Relaxed structures from a DFT study of As on Ge's site at the perfect screw dislocation in Ge (Fd-3m)

They can include metastable forms and reference structures, such as a clean host or a free molecule. Learned potentials proposed many of the starting structures, and made any amorphous part.

The defect in the dipole's cell (AsGe575, net moment 1 μB), relaxed in r2SCAN:
576
Lattice="21.2816 -19.7002 2.0054 20.7081 19.7002 -2.014 0 0 16.0607" pbc="T T T"
Ge 30.173 10.249 -1.002
Ge 27.839 9.474 -0.774
Ge 13.867 6.907 -0.663
Ge 13.871 9.367 -0.73
Ge 25.524 6.191 -0.561
Ge 16.19 10.206 -0.584
Ge 23.176 10.286 -0.566
Ge 25.488 13.592 -0.606
Ge 18.555 6.138 -0.489
Ge 20.869 6.983 -0.479
Ge 20.858 9.442 -0.523
Ge 16.188 12.667 -0.548
Ge 23.168 12.748 -0.513
Ge 18.503 13.508 -0.47
Ge 18.587 3.68 -0.344
Ge 18.478 15.967 -0.332
Ge 20.783 16.823 -0.309
Ge 20.715 19.279 -0.05
Ge 14.19 -0.476 0.048
Ge 16.448 0.378 -0.035
Ge 40.808 0.405 0.007
Ge 5.838 0.472 0.087
Ge 25.753 -3.661 0.409
Ge 14.115 -2.939 0.374
Ge 30.1 0.557 0.429
Ge 5.715 2.921 0.375
Ge 36.073 3.621 0.41
Ge 28.072 -2.815 0.56
Ge 33.751 2.766 0.55
Ge 8.048 3.672 0.629
Ge 11.826 -6.297 0.749
Ge 11.836 -3.877 0.669
Ge 8.047 6.152 0.731
Ge 30.466 -6.96 0.866
Ge 31.35 6.968 0.882
Ge 10.361 9.422 1.005
Ge 31.358 9.43 0.954
Ge 9.473 -6.989 1.086
Ge 10.361 6.954 1.088
Ge 32.779 -6.151 1.218
Ge 28.996 6.275 1.216
Ge 12.697 10.199 1.23
Ge 32.781 -3.664 1.328
Ge 28.985 3.854 1.298
Ge 26.676 10.291 1.283
Ge 26.674 12.759 1.347
Ge 7.065 -2.775 1.441
Ge 12.754 2.798 1.403
Ge 15.052 6.104 1.393
Ge 17.364 9.401 1.44
Ge 24.35 9.472 1.423
Ge 15.017 13.481 1.45
Ge 15.072 3.643 1.547
Ge 22.041 6.168 1.536
Ge 17.372 6.941 1.491
Ge 24.357 7.011 1.456
Ge 19.681 10.243 1.484
Ge 19.671 12.701 1.53
Ge 21.984 13.547 1.52
Ge 4.75 -3.64 1.565
Ge 35.119 -2.935 1.6
Ge 26.706 2.919 1.593
Ge 10.754 -0.568 1.674
Ge 19.761 2.857 1.7
Ge 22.066 3.708 1.674
Ge 21.951 16.004 1.667
Ge 35.024 -0.492 1.945
Ge 26.647 0.455 1.913
Ge 17.54 -0.454 2.034
Ge 24.385 -0.397 1.992
Ge 2.29 0.439 1.991
Ge 12.971 0.369 1.963
Ge 19.841 0.403 1.977
Ge 37.33 0.378 2.008
Ge 6.974 -0.341 2.117
Ge 20.039 -16.839 2.279
Ge 22.345 -15.984 2.3
Ge 22.238 -3.698 2.302
Ge 17.595 -2.911 2.277
Ge 24.543 -2.843 2.346
Ge 22.321 -13.525 2.435
Ge 19.956 -7.001 2.439
Ge 22.271 -6.156 2.448
Ge 15.288 -3.756 2.383
Ge 37.261 2.826 2.365
Ge 4.544 3.74 2.389
Ge 17.656 -12.767 2.481
Ge 24.636 -12.684 2.511
Ge 17.648 -10.305 2.531
Ge 24.635 -10.223 2.544
Ge 19.966 -9.461 2.485
Ge 15.301 -6.214 2.524
Ge 15.335 -13.609 2.575
Ge 26.957 -6.92 2.619
Ge 10.626 -2.893 2.615
Ge 12.985 -9.499 2.738
Ge 26.952 -9.378 2.684
Ge 12.988 -7.048 2.743
Ge 29.312 -3.649 2.693
Ge 32.541 3.648 2.683
Ge 29.295 -6.123 2.812
Ge 9.201 3.006 2.763
Ge 32.543 6.116 2.813
Ge 9.103 0.596 3.049
Ge 30.075 0.611 3.034
Ge 30.175 10.266 3.02
Ge 33.982 -7.045 3.226
Ge 8.299 -6.13 3.165
Ge 30.187 3.026 3.237
Ge 11.55 6.113 3.167
Ge 8.315 -3.655 3.285
Ge 11.553 3.642 3.313
Ge 27.839 7.029 3.282
Ge 13.869 9.392 3.288
Ge 27.842 9.486 3.27
Ge 31.621 -2.881 3.357
Ge 13.875 6.928 3.357
Ge 16.192 10.211 3.432
Ge 23.172 10.278 3.447
Ge 25.484 13.578 3.397
Ge 18.547 6.13 3.523
Ge 25.52 6.202 3.462
Ge 20.863 6.976 3.532
Ge 20.855 9.435 3.49
Ge 16.186 12.669 3.468
Ge 23.165 12.738 3.499
Ge 18.5 13.514 3.547
Ge 36.289 -3.763 3.6
Ge 3.546 -2.837 3.634
Ge 16.263 2.819 3.616
Ge 25.535 3.744 3.592
Ge 38.594 -2.913 3.701
Ge 23.232 2.894 3.706
Ge 18.576 3.67 3.667
Ge 18.476 15.973 3.688
Ge 20.78 16.826 3.712
Ge 27.944 -0.343 3.896
Ge 38.55 -0.455 3.957
Ge 3.379 -0.393 3.988
Ge 21.001 -0.422 4.016
Ge 16.309 0.372 3.987
Ge 23.282 0.44 3.982
Ge 33.97 0.375 4.046
Ge 40.846 0.403 4.003
Ge 20.702 19.279 3.999
Ge 13.99 -0.49 4.098
Ge 5.637 0.459 4.069
Ge 23.521 -16.807 4.279
Ge 18.865 -16.026 4.324
Ge 18.763 -3.732 4.302
Ge 21.068 -2.877 4.276
Ge 31.758 -0.57 4.333
Ge 18.79 -6.19 4.44
Ge 25.741 -3.643 4.421
Ge 14.113 -2.939 4.388
Ge 5.712 2.922 4.392
Ge 36.071 3.647 4.437
Ge 18.835 -13.566 4.466
Ge 25.808 -13.503 4.521
Ge 21.151 -12.72 4.454
Ge 21.141 -10.259 4.495
Ge 23.46 -9.417 4.536
Ge 16.476 -7.03 4.519
Ge 23.452 -6.955 4.483
Ge 28.057 -2.781 4.541
Ge 14.165 -12.787 4.631
Ge 16.48 -9.49 4.555
Ge 25.772 -6.11 4.58
Ge 11.78 -3.688 4.645
Ge 33.752 2.805 4.586
Ge 28.129 -12.687 4.694
Ge 14.164 -10.331 4.696
Ge 28.13 -10.23 4.707
Ge 7.991 3.858 4.685
Ge 11.782 -6.167 4.75
Ge 8.001 6.278 4.762
Ge 30.468 -6.988 4.887
Ge 31.353 6.956 4.89
Ge 30.459 -9.449 4.961
Ge 10.365 9.424 5.022
Ge 31.356 9.422 4.965
Ge 9.467 -6.968 5.112
Ge 10.356 6.965 5.097
Ge 32.823 -6.298 5.221
Ge 29.03 6.176 5.244
Ge 32.834 -3.877 5.294
Ge 29.025 3.709 5.346
Ge 12.699 10.196 5.27
Ge 26.658 10.317 5.301
Ge 7.075 -2.817 5.423
Ge 15.05 6.093 5.41
Ge 24.343 9.473 5.441
Ge 26.658 12.772 5.369
Ge 12.764 2.76 5.451
Ge 17.371 6.935 5.508
Ge 24.346 7.014 5.474
Ge 17.364 9.397 5.456
Ge 19.683 10.241 5.499
Ge 19.675 12.702 5.543
Ge 15.018 13.48 5.47
Ge 21.992 13.549 5.534
Ge 4.756 -3.661 5.567
Ge 35.112 -2.941 5.606
Ge 26.703 2.925 5.606
Ge 15.081 3.624 5.569
Ge 22.033 6.172 5.551
Ge 9.072 0.55 5.691
Ge 19.752 2.859 5.712
Ge 22.057 3.714 5.688
Ge 21.962 16.01 5.679
Ge 26.793 0.473 5.899
Ge 17.535 -0.457 6
Ge 35.185 -0.48 5.953
Ge 6.856 -0.388 5.982
Ge 24.486 -0.388 6.003
Ge 19.817 0.403 5.967
Ge 37.443 0.375 6.02
Ge 12.855 0.325 6.128
Ge 2.292 0.436 6.063
Ge 20.048 -16.844 6.291
Ge 22.353 -15.994 6.312
Ge 22.244 -3.69 6.321
Ge 17.587 -2.911 6.283
Ge 22.328 -13.534 6.449
Ge 15.283 -3.761 6.402
Ge 24.553 -2.835 6.37
Ge 37.278 2.819 6.37
Ge 4.541 3.739 6.403
Ge 17.659 -12.755 6.499
Ge 24.642 -12.692 6.526
Ge 17.651 -10.295 6.548
Ge 19.969 -9.454 6.504
Ge 19.959 -6.995 6.459
Ge 15.301 -6.218 6.531
Ge 22.275 -6.15 6.466
Ge 15.341 -13.593 6.602
Ge 24.632 -10.234 6.558
Ge 26.949 -6.954 6.626
Ge 9.201 2.874 6.631
Ge 12.979 -9.495 6.722
Ge 26.958 -9.419 6.691
Ge 12.979 -7.035 6.707
Ge 29.267 -3.669 6.67
Ge 32.507 3.641 6.715
Ge 29.273 -6.139 6.817
Ge 10.628 -3.021 6.779
Ge 32.524 6.115 6.834
Ge 31.716 -0.621 6.948
Ge 30.172 10.254 7.031
Ge 10.726 -0.612 7.064
Ge 8.279 -6.126 7.191
Ge 31.62 -3.034 7.212
Ge 11.529 6.109 7.176
Ge 33.986 -7.054 7.282
Ge 8.277 -3.657 7.334
Ge 30.184 2.9 7.35
Ge 11.513 3.635 7.298
Ge 27.829 7.04 7.256
Ge 13.871 9.365 7.306
Ge 27.836 9.488 7.261
Ge 13.867 6.906 7.371
Ge 16.19 10.205 7.448
Ge 25.489 13.59 7.428
Ge 18.555 6.138 7.543
Ge 25.519 6.2 7.47
Ge 20.858 9.442 7.509
Ge 23.176 10.286 7.466
Ge 16.188 12.665 7.483
Ge 23.168 12.747 7.52
Ge 36.285 -3.763 7.605
Ge 3.568 -2.841 7.642
Ge 16.282 2.826 7.644
Ge 25.531 3.743 7.61
Ge 20.869 6.983 7.554
Ge 18.503 13.507 7.561
Ge 38.587 -2.913 7.723
Ge 23.225 2.894 7.714
Ge 18.588 3.68 7.689
Ge 18.478 15.966 7.699
Ge 20.783 16.822 7.723
Ge 33.84 0.316 7.9
Ge 38.533 -0.46 8.013
Ge 3.521 -0.392 8.014
Ge 20.972 -0.421 8.011
Ge 27.825 -0.392 8.011
Ge 16.45 0.38 7.998
Ge 23.268 0.437 7.958
Ge 40.814 0.404 8.04
Ge 20.713 19.278 7.985
Ge 14.192 -0.474 8.08
Ge 5.839 0.472 8.12
Ge 30.033 0.576 8.238
Ge 23.515 -16.806 8.307
Ge 18.873 -16.021 8.335
Ge 18.756 -3.726 8.315
Ge 21.061 -2.875 8.289
Ge 25.745 -3.665 8.435
Ge 14.116 -2.938 8.405
Ge 5.715 2.921 8.407
Ge 36.068 3.622 8.436
Ge 18.841 -13.564 8.477
Ge 25.809 -13.503 8.546
Ge 21.154 -12.721 8.465
Ge 21.143 -10.263 8.508
Ge 23.46 -9.421 8.55
Ge 16.466 -7.03 8.536
Ge 23.45 -6.962 8.498
Ge 18.782 -6.186 8.455
Ge 14.148 -12.774 8.649
Ge 16.474 -9.489 8.571
Ge 25.769 -6.127 8.59
Ge 28.061 -2.82 8.574
Ge 33.752 2.755 8.562
Ge 14.147 -10.306 8.709
Ge 11.837 -3.875 8.7
Ge 8.048 3.671 8.661
Ge 28.123 -12.668 8.761
Ge 28.125 -10.215 8.753
Ge 11.827 -6.295 8.78
Ge 8.046 6.151 8.763
Ge 30.462 -6.981 8.895
Ge 31.35 6.97 8.912
Ge 30.462 -9.445 8.977
Ge 10.36 9.421 9.039
Ge 31.359 9.431 8.985
Ge 9.473 -6.986 9.117
Ge 10.361 6.954 9.12
Ge 32.787 -6.208 9.234
Ge 28.995 6.279 9.244
Ge 32.794 -3.747 9.307
Ge 28.988 3.86 9.32
Ge 12.695 10.199 9.269
Ge 26.677 10.291 9.323
Ge 12.754 2.799 9.435
Ge 15.052 6.108 9.428
Ge 26.675 12.759 9.383
Ge 7.065 -2.775 9.473
Ge 17.372 6.942 9.523
Ge 24.357 7.013 9.491
Ge 17.363 9.402 9.473
Ge 24.35 9.472 9.457
Ge 19.68 10.243 9.516
Ge 15.013 13.482 9.478
Ge 4.75 -3.642 9.597
Ge 35.106 -2.946 9.615
Ge 26.708 2.922 9.613
Ge 15.072 3.645 9.581
Ge 22.042 6.168 9.57
Ge 19.67 12.702 9.562
Ge 21.983 13.546 9.552
Ge 10.755 -0.567 9.706
Ge 19.762 2.857 9.733
Ge 22.068 3.708 9.71
Ge 21.95 16.004 9.698
Ge 34.982 -0.497 9.925
Ge 26.628 0.459 9.937
Ge 24.372 -0.396 10.02
Ge 2.288 0.439 10.025
Ge 12.972 0.37 9.995
Ge 19.842 0.403 10.017
Ge 37.3 0.37 10.022
Ge 17.541 -0.453 10.069
Ge 6.975 -0.34 10.149
Ge 20.039 -16.841 10.311
Ge 22.345 -15.985 10.331
Ge 22.237 -3.699 10.332
Ge 17.596 -2.911 10.309
Ge 15.288 -3.756 10.415
Ge 24.542 -2.842 10.374
Ge 37.251 2.819 10.392
Ge 4.544 3.741 10.421
Ge 22.32 -13.527 10.466
Ge 17.655 -12.766 10.51
Ge 24.634 -12.687 10.542
Ge 19.966 -9.461 10.516
Ge 19.955 -7.001 10.47
Ge 22.27 -6.156 10.479
Ge 15.334 -13.609 10.603
Ge 17.648 -10.305 10.561
Ge 24.632 -10.227 10.575
Ge 26.952 -6.929 10.646
Ge 15.302 -6.213 10.555
Ge 10.626 -2.893 10.646
Ge 26.948 -9.385 10.713
Ge 29.306 -3.668 10.699
Ge 32.543 3.637 10.694
Ge 12.985 -9.498 10.769
Ge 12.989 -7.047 10.774
Ge 29.287 -6.135 10.834
Ge 30.095 0.586 10.841
Ge 9.201 3.007 10.795
Ge 32.545 6.106 10.837
Ge 9.104 0.597 11.08
Ge 30.176 10.263 11.052
Ge 8.3 -6.13 11.197
Ge 30.197 2.982 11.23
Ge 11.55 6.115 11.199
Ge 33.978 -7.045 11.268
Ge 8.316 -3.655 11.317
Ge 31.628 -2.932 11.292
Ge 11.553 3.644 11.345
Ge 27.849 7.012 11.322
Ge 13.865 9.4 11.327
Ge 27.847 9.475 11.307
Ge 13.873 6.934 11.393
Ge 25.484 13.578 11.43
Ge 25.525 6.198 11.494
Ge 20.855 9.436 11.521
Ge 16.191 10.215 11.464
Ge 23.172 10.278 11.48
Ge 16.182 12.674 11.498
Ge 23.165 12.738 11.531
Ge 36.281 -3.76 11.622
Ge 16.264 2.818 11.648
Ge 25.547 3.74 11.622
Ge 18.547 6.13 11.555
Ge 20.863 6.976 11.565
Ge 18.497 13.516 11.578
Ge 38.587 -2.912 11.729
Ge 3.545 -2.837 11.666
Ge 23.242 2.892 11.739
Ge 18.577 3.67 11.7
Ge 18.47 15.976 11.717
Ge 20.776 16.827 11.742
Ge 27.992 -0.332 11.871
Ge 38.522 -0.455 11.981
Ge 3.379 -0.393 12.02
Ge 16.309 0.371 12.02
Ge 23.298 0.438 12.024
Ge 40.827 0.402 12.031
Ge 20.693 19.281 12.025
Ge 31.714 -0.63 12.147
Ge 13.99 -0.491 12.131
Ge 21.012 -0.421 12.055
Ge 33.932 0.353 12.053
Ge 5.637 0.459 12.1
Ge 23.521 -16.807 12.311
Ge 18.766 -3.732 12.333
Ge 21.073 -2.877 12.309
Ge 18.858 -16.029 12.353
Ge 25.754 -3.636 12.445
Ge 14.113 -2.939 12.419
Ge 5.713 2.923 12.423
Ge 18.832 -13.568 12.496
Ge 21.149 -12.721 12.485
Ge 21.142 -10.259 12.526
Ge 16.476 -7.031 12.55
Ge 23.456 -6.952 12.513
Ge 18.791 -6.19 12.471
Ge 28.072 -2.765 12.548
Ge 36.056 3.636 12.465
Ge 25.808 -13.501 12.552
Ge 16.479 -9.49 12.585
Ge 23.462 -9.415 12.566
Ge 25.778 -6.105 12.606
Ge 33.736 2.786 12.607
Ge 14.164 -12.789 12.659
Ge 28.129 -12.684 12.726
Ge 14.164 -10.333 12.726
Ge 28.131 -10.226 12.738
Ge 11.78 -3.689 12.676
Ge 7.992 3.861 12.716
Ge 11.782 -6.169 12.781
Ge 8.002 6.281 12.793
Ge 30.466 -6.978 12.916
Ge 31.359 6.944 12.917
Ge 30.459 -9.441 12.993
Ge 31.357 9.413 12.995
Ge 9.467 -6.97 13.144
Ge 10.357 6.971 13.128
Ge 10.365 9.433 13.053
Ge 32.813 -6.265 13.258
Ge 32.816 -3.831 13.306
Ge 29.049 6.13 13.275
Ge 12.692 10.22 13.307
Ge 26.66 10.313 13.332
Ge 29.058 3.642 13.379
Ge 15.05 6.091 13.44
Ge 26.658 12.769 13.4
Ge 7.075 -2.817 13.454
Ge 12.764 2.76 13.481
Ge 17.37 6.936 13.538
Ge 24.349 7.01 13.505
Ge 17.364 9.399 13.486
Ge 24.345 9.47 13.472
Ge 19.682 10.242 13.529
Ge 15.016 13.487 13.503
Ge 4.756 -3.661 13.598
Ge 35.107 -2.94 13.633
Ge 26.719 2.915 13.636
Ge 15.08 3.623 13.599
Ge 22.035 6.17 13.582
Ge 19.674 12.703 13.572
Ge 21.99 13.55 13.563
Ge 9.071 0.551 13.721
Ge 19.755 2.858 13.743
Ge 22.062 3.712 13.718
Ge 21.961 16.011 13.708
Ge 26.867 0.467 13.921
Ge 17.538 -0.458 14.031
Ge 35.146 -0.482 13.977
Ge 6.856 -0.388 14.013
Ge 24.537 -0.389 14.035
Ge 19.821 0.402 14
Ge 2.286 0.438 14.09
Ge 37.414 0.374 14.051
Ge 12.853 0.325 14.159
Ge 20.043 -16.843 14.32
Ge 22.351 -15.993 14.341
Ge 17.588 -2.912 14.314
Ge 15.283 -3.762 14.433
Ge 22.253 -3.688 14.351
Ge 24.568 -2.836 14.399
Ge 37.271 2.819 14.398
Ge 4.541 3.742 14.432
Ge 22.328 -13.532 14.479
Ge 17.654 -12.759 14.529
Ge 19.968 -9.454 14.534
Ge 19.962 -6.995 14.489
Ge 22.279 -6.148 14.496
Ge 15.335 -13.601 14.63
Ge 24.644 -12.687 14.557
Ge 17.65 -10.298 14.578
Ge 24.638 -10.226 14.589
Ge 15.301 -6.22 14.562
Ge 26.965 -9.405 14.722
Ge 12.979 -7.039 14.738
Ge 26.96 -6.935 14.656
Ge 29.273 -3.626 14.697
Ge 9.202 2.875 14.661
Ge 32.51 3.628 14.749
Ge 12.979 -9.5 14.753
Ge 29.288 -6.108 14.847
Ge 10.627 -3.022 14.809
Ge 32.525 6.106 14.866
As 31.737 -0.518 15.034
Ge 10.725 -0.613 15.094
Ge 8.279 -6.127 15.221
Ge 11.529 6.11 15.205
Ge 33.974 -7.02 15.323
Ge 31.629 -2.969 15.256
Ge 11.512 3.636 15.327
Ge 27.838 7.021 15.278
Ge 8.277 -3.658 15.364
Ge 30.208 2.854 15.428
Ge 36.278 -3.756 15.638
Ge 25.54 3.734 15.638
Ge 3.566 -2.839 15.67
Ge 16.282 2.824 15.672
Ge 23.232 2.891 15.743
Ge 38.583 -2.91 15.754
Ge 38.525 -0.456 16.04
Ge 3.519 -0.391 16.041
Ge 20.988 -0.422 16.038
Ge 33.884 0.323 15.995
Ge 23.292 0.434 15.983
Ge 27.892 -0.387 16.069
Ge 23.515 -16.804 16.336
Ge 18.759 -3.726 16.344
Ge 21.066 -2.876 16.318
Ge 18.869 -16.023 16.364
Ge 18.838 -13.565 16.507
Ge 21.153 -12.72 16.495
Ge 21.144 -10.262 16.538
Ge 23.454 -6.959 16.528
Ge 18.782 -6.187 16.485
Ge 25.811 -13.499 16.576
Ge 16.473 -9.491 16.602
Ge 23.462 -9.419 16.58
Ge 16.467 -7.031 16.566
Ge 25.775 -6.122 16.622
Ge 14.148 -12.779 16.68
Ge 14.146 -10.31 16.74
Ge 28.125 -12.661 16.791
Ge 28.129 -10.206 16.783
Ge 30.465 -9.43 17.008
